With DFT-r2SCAN, we obtain for orthorhombic Ti2Ca3O7 (Pbcn, No. 60) a density-of-states mass of conduction electrons of 2.0 mₑ, an effective density of states in the conduction band at 300 K of 7.2e+19 cm^-3, a splitting between the lowest and second-lowest conduction bands of 0.00 eV, an effective mass (holes) of 6.9 mₑ, a valence band DOS mass of 11 mₑ and a 300 K effective density of valence-band states N_V of 9.3e+20 cm^-3.
With DFT-r2SCAN, we obtain for rhombohedral SnTlRh3S2 (R-3m, No. 166) a density-of-states mass of conduction electrons of 3.7 mₑ, an effective density of states in the conduction band at 300 K of 1.8e+20 cm^-3, a splitting between the lowest and second-lowest conduction bands of 0.44 eV, an effective mass (holes) of 0.27 mₑ, a valence band DOS mass of 0.41 mₑ and a 300 K effective density of valence-band states N_V of 6.5e+18 cm^-3.
Calculations on monoclinic TcC4H6S4 (C2/m, No. 12) with r²SCAN+rVV10 yield a density-of-states mass of conduction electrons of 6.9 mₑ, an effective density of states in the conduction band at 300 K of 4.5e+20 cm^-3, a splitting between the lowest and second-lowest conduction bands of 0.34 eV, an effective mass (holes) of 5.9 mₑ, a valence band DOS mass of 8.1 mₑ and a 300 K effective density of valence-band states N_V of 5.8e+20 cm^-3.
Calculations on tetragonal ZrAmBa2O6 (P4/mmm, No. 123) with DFT-r2SCAN yield a density-of-states mass of conduction electrons of 9.4 mₑ, an effective density of states in the conduction band at 300 K of 7.3e+20 cm^-3, a separation between the lowest conduction band and the next one of the same spin of 0.02 eV, an effective mass (holes) of 1.0 mₑ, a valence band DOS mass of 3.0 mₑ and a 300 K effective density of valence-band states N_V of 1.3e+20 cm^-3.
With r²SCAN+rVV10, we obtain for monoclinic RbAsSe2 (C2/c, No. 15) a density-of-states mass of conduction electrons of 2.3 mₑ, an effective density of states in the conduction band at 300 K of 8.8e+19 cm^-3, a splitting between the lowest and second-lowest conduction bands of 0.00 eV, an effective mass (holes) of 2.2 mₑ, a valence band DOS mass of 3.3 mₑ and a 300 K effective density of valence-band states N_V of 1.5e+20 cm^-3.
With DFT-r2SCAN, we obtain for RbSbBrF3 (P-1) a density-of-states mass of conduction electrons of 1.0 mₑ, an effective density of states in the conduction band at 300 K of 2.7e+19 cm^-3, a splitting between the lowest and second-lowest conduction bands of 0.61 eV, an effective mass (holes) of 5.2 mₑ, a valence band DOS mass of 9.5 mₑ and a 300 K effective density of valence-band states N_V of 7.4e+20 cm^-3.
With DFT-r2SCAN, we obtain for tetragonal Ag2Ba2TeSeF2 (P4mm, No. 99) a density-of-states mass of conduction electrons of 0.33 mₑ, an effective density of states in the conduction band at 300 K of 4.9e+18 cm^-3, a splitting between the lowest and second-lowest conduction bands of 0.80 eV, an effective mass (holes) of 0.78 mₑ, a valence band DOS mass of 2.8 mₑ and a 300 K effective density of valence-band states N_V of 1.2e+20 cm^-3.
With r²SCAN+rVV10, we obtain for monoclinic NbCa2Na3Se6 (C2/m, No. 12) a density-of-states mass of conduction electrons of 1.8 mₑ, an effective density of states in the conduction band at 300 K of 6.1e+19 cm^-3, a splitting between the lowest and second-lowest conduction bands of 0.14 eV, an effective mass (holes) of 0.72 mₑ, a valence band DOS mass of 1.2 mₑ and a 300 K effective density of valence-band states N_V of 3.3e+19 cm^-3.